In4Se3S2 (C2/m, no. 12), substitutional antimony impurity at the selenium site (5-fold site), 11.1% Sb-doped by BEEF-vdW => electronic density of states near the Fermi level (within about 0.4 eV) 0.238 states/eV per atom
CrFe4Ir4 (I4/mmm, no. 139) by r2SCAN (remark: doubtful) => volume per atom 13 Å³ per atom
La7YHf6 (Amm2) by r2SCAN+SOC (remark: doubtful: it includes the strain energy of another functional's geometry) => formation enthalpy 0.2 eV/atom
TiVMoCo (F-43m, no. 216), neutral antisite cobalt on the molybdenum sublattice, 32-site supercell, all Δμ = 0 relative to the elemental phases by PET-OMat-S (machine-learned potential) => E_f -0.1 eV
AlB2-type hafnium diboride, substitutional rhenium impurity at the hafnium site, site fraction 1/8 by LDA => electronic density of states near the Fermi level (within about 0.4 eV) 0.183 states/eV per atom
Cs3YF6 (P-1), Se substituting for F (site 1 of 3), 1 in 18 by LDA => cell spin magnetic moment 1 μB, highest spin magnetic moment among all atomic sites 0.846 μB
Ga5Al2As2Sb5 (P1, no. 1) by GW (G0W0 from r2SCAN) => calculated largest gap near EF 0.985 eV, calculated HOMO-LUMO gap 0.985 eV
stannite copper zinc germanium sulfide (I-42m, no. 121), substitutional vanadium impurity at the copper site, site fraction 1/10 by r2SCAN (remark: doubtful: the moment doesn't fit the electron count, so bands are partly filled on this k-mesh) => cell spin magnetic moment 3.629 μB, highest spin magnetic moment among all atomic sites 2.143 μB
Cr2Ga2Se3S3 (Cm, no. 8) by r2SCAN+rVV10 => volume per atom 21 Å³ per atom
Hf2Au3 (P4/nmm, no. 129), (100) surface, 3.5 Å slab by r2SCAN+SOC => electronic density of states near the Fermi level (within about 0.2 eV) 0.755 states/eV per atom
Zr3Mn2Zn (P4/mmm, no. 123), (110) surface, 4.5 Å slab by PBEsol => mean distance to the closest neighbouring atom 2.547 Å, film thickness t from the outermost nuclear positions 2.435 Å, separation of the closest pair of atoms 2.481 Å
Pd2AgSn4 (R-3m, no. 166) by PBEsol => volume per atom 22 Å³ per atom